Simulation summary

formula & symmetry & system & method & remark & result \\
\hline
wet-etch step in which aqueous F⁻ breaks the Si-N bond of the SiCN cluster model SiF$_{3}$-N(CH$_{3}$)SiH$_{3}$ & - & associative pathway, 3 additional explicit waters, etchant concentration 1 mol/L & PBE0-D3(BJ)/SMD//B3LYP-D4 & this method missed its lab check; the change with temperature is unreliable; ωB97M-V's Si-N barriers are far below those from measured etch rates & common logarithm of the transition-state theory (TST) rate per bond per second in 1 molar etchant at 80 °C 5.7 \\
CuPd & Pm$\bar{3}$m, No. 221 & tensile loading in the [100] direction, uniaxial stress state & DFT (r2SCAN) & past the first instability in r2SCAN & stiffness of the softest long-wavelength acoustic mode at a tensile strain of 3.1% 12.4 GPa; stiffness of the softest long-wavelength acoustic mode at a tensile strain of 3.8% 10.6 GPa; stiffness of the softest long-wavelength acoustic mode at a tensile strain of 4.4% 9.2 GPa; stiffness of the softest long-wavelength acoustic mode at a tensile strain of 5.6% 7.3 GPa \\
InP & F$\bar{4}$3m, No. 216 & In-site C in the core of the 30° In-core Shockley partial, Burgers vector 1/6⟨112⟩, line along ⟨110⟩, glide plane (111), core structure: glide set, with its core atoms paired along the line, one defect per 16.7 Å of line & DFT (r2SCAN) & this method missed its lab check in Si; includes the potential of a charged line, which depends on the cell & defect–dislocation interaction energy at defect charge q = +1, with attraction counted as positive 1.68 eV \\
HfZrO$_{4}$ & Pc, No. 7 & Si$_\text{Hf}$-La$_\text{Zr}$, polar orthorhombic phase, alternating Hf/Zr (001) layers, charge state 0, S = 1/2, approximately C1 symmetry & DD-PBE0 on HSE06 geometries & a lower, rearranged state exists & total hafnium spin population -0.02 electrons; total lanthanum spin population 0.00 electrons; total oxygen spin population 1.03 electrons; total silicon spin population 0.00 electrons; total zirconium spin population -0.01 electrons \\
a-In-Zn-O (cation ratio In:Zn = 2:1) & - & O atom (neighbours In at 2.21 Å (which has 4 O), Zn at 2.22 Å (5 O), In at 2.33 Å (6 O), In at 2.33 Å (5 O); 2.26 Å from the defect) at an O vacancy with one H 3.1 Å away (charge 0; as H on metal; the missing O was bonded to 3 In and 1 Zn; the metals nearest to the vacant site are In at 1.8 Å, In at 2.2 Å, In at 2.2 Å, In at 3.4 Å and In at 3.5 Å) & DFT (r2SCAN) & a learned potential made the glass; the structure isn't a minimum in HSE06; this form is never the stable one in HSE06 & spin-up minus spin-down s-electron count in the atomic PAW sphere 0.006 electrons; n$_{p}$↑ − n$_{p}$↓ within the atomic PAW sphere 0.068 electrons \\
4H-SiC(11$\bar{2}$0), clean before adsorbing 7.5 I nm⁻² & - & reaction 1/2 I2(g) → I(surface), lateral cell area of 1.07 nm² & rev-vdW-DF2//r²SCAN+rVV10 & r2SCAN+rVV10 missed its lab check on metals & cumulative average reaction energy up to this coverage, starting from zero -1.12 eV; mean energy change of the reaction on going from 3.7 nm⁻² to this coverage -0.75 eV \\
Al(CH$_{3}$)$_{2}$Cl* → Al(CH$_{3}$)$_{2}$* + Cl* on Al-precovered Al/Ir-terminated IrAl(110) (3.9 Al/nm²) & - & simulation cell of 1.02 nm² in the surface plane & rev-vdW-DF2 & - & r(Al···Cl) of the scissile bond in the transition structure 5.38 Å; magnitude of the imaginary frequency at the transition state in the rigid-slab approximation 23 cm^-1; zero-point energy correction to the forward activation energy -0.02 eV \\
aqueous protolytic equilibrium [Co(C$_{2}$H$_{4}$NO$_{2}$)(H$_{2}$O)$_{4}$]²⁺ ⇄ [Co(C$_{2}$H$_{4}$NO$_{2}$)(OH)(H$_{2}$O)$_{3}$]⁺ + H⁺ & - & ligand, in any protonation state: glycinate & r²SCAN-D4/SMD//B3LYP-D4 with no outer waters and a literature proton hydration energy & the same calculation in ωB97M-V/SMD missed its lab check; the method's mean absolute error on like measurements is 4.0 log units & pK_a at 25 °C -0.4 \\
CH$_{3}$CH(CH$_{3}$)OH(ads) → CH$_{3}$CH(CH$_{3}$)O(ads) + H(ads) on Mo(110) at an I precoverage of 5.3 nm⁻² & - & simulation cell of 1.12 nm² in the surface plane & r²SCAN+rVV10//rev-vdW-DF2 & the same calculation in rev-vdW-DF2 missed its lab check on clean surfaces' barriers; any barrier to entering the layer is left out & saddle-point energy with respect to the gaseous reactant -0.39 eV \\
atomic phosphorus on Ir(100) & - & phosphorus in the energetically favored site, area density 1.7 nm⁻² & rev-vdW-DF2 & this method missed its lab check on pure metals; the real surface reconstructs, unlike this one; not fully relaxed & phosphorus adsorption energy ΔE$_{ads}$ referenced to PH$_{3}$(g) − 3/2 H$_{2}$(g) (negative values are exothermic) -3.12 eV \\
polar orthorhombic (Pca21) Hf0.5Zr0.5O2 with Ho on 12.5% of the cation sites and compensating vacancies on 3.12% of the O sites & - & stress-free, one quasi-random Hf14Zr14Ho4O62 cell, single domain, axis 1 the long one and 3 along the polarization as counted from fluorite & DFT (r2SCAN) & not checked against measurements & elastic stiffness C$_{44}$ 74 GPa; elastic stiffness C$_{55}$ 58 GPa; elastic stiffness C$_{66}$ 97 GPa \\
Sb$_{2}$Te$_{3}$ & - & antimony recoil atom, tetradymite structure, recoiling atom with 6 Te bonds, 140-atom supercell, 0 K, at the r2SCAN+rVV10 lattice, PKA moving along [-1 0.39 0.61 0.14], 19° from the nearest bond, trajectory line 1.0 Å from the Te atom 2.8 Å ahead & r²SCAN molecular dynamics & not checked against measurements & stored energy of the relaxed damage for a recoil energy of 20.6 eV 1.00 eV; stored energy of the relaxed damage for a recoil energy of 27.1 eV 3.90 eV; stored energy of the relaxed damage for a recoil energy of 29.7 eV 3.33 eV \\
bare α-Al2O3(0001) & - & top Al atom (originally bonded to 3 O) carrying 3 Cl and 1 PEt3 (the surface has 3 H on its O atoms), 1.37 nm² cell & r²SCAN+rVV10 & a state may be metastable & atoms-in-molecules (AIM) Bader charge of Al 2.44 e; total ligand charge from Bader analysis -2.42 e; Δz(Al), outward positive 2.09 Å; shortest aluminum–surface bond length 1.78 Å; residual coordination number of the Al atom to the surface 1 \\
diamond cubic Si & Fd-3m & Au on Si's site next to interstitial vanadium (V, which isn't a vacancy), charge +1, spin 1/2, about C2v symmetry, nucleus: Si with 4 Si at 2.33 to 2.42 Å and 1 V at 2.47 Å, 2.47 Å from the atom with the most spin, mean of 2 alike & hybrid DFT (HSE06) & the ground state is unsure; may be spin-contaminated; rough, as it's sensitive to the k-mesh; the isotropic part lacks core polarization & ²⁹Si isotropic hf coupling (A$_{xx}$ + A$_{yy}$ + A$_{zz}$)/3 48.2 MHz; A$_{dip}$(²⁹Si) (A∥ = A$_{iso}$ + 2A_dip) 1.55 MHz \\
a-In-Zn-O (cation ratio In:Zn = 1:3) & - & In atom (neighbours O at 2.07, 2.09, 2.18 and 2.21 Å; nearest metal Zn at 2.99 Å; 2.61 Å from the defect) at an O vacancy holding one H (charge 0; as H on metal; the missing O was bonded to 2 In and 2 Zn; nearest metals In at 2.0 Å, Zn at 2.1 Å, Zn at 2.3 Å, In at 2.6 Å and Zn at 2.7 Å) & DFT (r2SCAN) & not checked against measurements; a learned potential made the glass; it may ionize in a larger cell; this method's Ga and In couplings were 30 to 70% too small in two measured radicals; the isotropic part lacks core polarization; this form is never the stable one in HSE06 & isotropic ¹¹⁵In HFCC 1022 MHz; smallest-magnitude principal value of the ¹¹⁵In hyperfine tensor 978 MHz; principal value of A(¹¹⁵In) with the second-largest magnitude 982 MHz; ¹¹⁵In A-tensor principal value (largest by absolute value) 1107 MHz \\
bixbyite In2O3 & Ia-3 & N on O's site next to a vacancy of In, charge +1, spin 1/2, on the In site with 6 O at a mean 2.19 Å, about C1 symmetry, nucleus: In with 5 O at 2.08 to 2.22 Å, 3.43 Å from the atom with the most spin & hybrid DFT (HSE06) & this charge is never the stable one & spin density integrated over the atom's Voronoi cell 0.002 electrons; N$_{p}$↑ − N$_{p}$↓ in the atom's PAW sphere 0.001 electrons \\
V_O–H pair near the monoclinic HfO$_{2}$(001)/amorphous SiO$_{2}$ heterointerface & - & z = 2.5 Å into m-HfO$_{2}$, with z = 0 at interface 1 & hybrid DFT (HSE06) & one site in one model; a nearby site is lower; a lower state of another sort isn't counted; includes a wider rearrangement of the stack; this method missed its lab check & height of the +1/-1 charge-state transition level above the valence band maximum of monoclinic HfO$_{2}$ 4.54 eV \\
indium and gadolinium co-doped AlN, rocksalt phase, at 16.7% and 16.7% of the cation sites, respectively & - & cell and ions relaxed to zero stress, single Al$_{32}$In$_{8}$Gd$_{8}$N$_{48}$ SQS cell & DFT (PBEsol) & not checked against measurements & a lattice parameter 4.378 Å \\
pre-reactive complex for gas-phase ligand exchange between HfHI$_{3}$ and BH$_{3}$ to form HfH$_{2}$I$_{2}$ and BH$_{2}$I & - & total electron spin 0 & ωB97X-D3(BJ) & - & H-B Mayer bond order (extra bond between the reactants) 0.64; net charge of the first reactant fragment from Hirshfeld population analysis 0.13 e \\
anatase TiO$_{2}$ & I4$_{1}$/amd, No. 141 & Fe$_\text{Ti}$ center, total magnetic moment 4 μB for q = 0 and 5 μB for q = -1 & HISS + one-dimensional multiphonon theory with HSE06 coupling & other routes probably dominate; depends on where the coupling is taken; such values missed their lab check badly, and real capture can be far faster & electron capture cross-section σ$_{n}$ at 300 K via direct multiphonon emission, defect charge q = 0 before capture 1.1e-22 cm² \\
sixfold-coordinated site on the α-AlF$_{3}$ (01$\bar{1}$2) surface & - & reaction Al* + F* + C2H6(g) → Al(C2H5)* + HF(g) at a top Al atom (originally bonded to 6 F), lateral cell area of 1.92 nm² & RPBE//r²SCAN+rVV10 & not checked against measurements & reaction energy ΔE for taking up the ligand 2.22 eV \\
monoclinic HfO$_{2}$ & - & Os$_\text{Hf}$ center, charge +3, spin 1/2, about C1 symmetry, nucleus: O with 1 Os at 1.94 Å and 3 Hf at 2.27 to 2.43 Å, 1.94 Å from the atom with the most spin & hybrid DFT (HSE06) & - & isotropic part of the ¹⁷O hyperfine tensor -6.17 MHz; A$_{dip}$(¹⁷O) (A∥ = A$_{iso}$ + 2A_dip) -15.7 MHz; nuclear quadrupole coupling constant of ¹⁷O -6.86 MHz; η$_{Q}$ 0.38; spin density integrated over the atom's Voronoi cell 0.078 electrons; site-projected net spin of s character (PAW sphere) 0.001 electrons \\
reaction Ru(CH3NC(CH3)NCH2)(Me-amd)* → Ru(Me-amd)* + CH3NC(CH3)NCH2* on Al/Ru-terminated RuAl(110) & - & Me-amd: N,N'-dimethylacetamidinate & optB88-vdW//rev-vdW-DF2 & this method puts whole depositions too far uphill & energy change of the surface reaction, each species adsorbed on its own 0.35 eV \\
gas-phase reaction CuF → Cu + F & - & - & a collision-limit estimate on CCSD(T)//PBE0-D3(BJ) & not checked against measurements; a large T1 diagnostic; the program warned about an electronic state & common logarithm of an upper bound on the high-pressure-limit rate constant in s⁻¹ at 200 °C -29.9; common logarithm of an upper bound on the high-pressure-limit rate constant in s⁻¹ at 300 °C -22.1; common logarithm of an upper bound on the high-pressure-limit rate constant in s⁻¹ at 400 °C -16.5 \\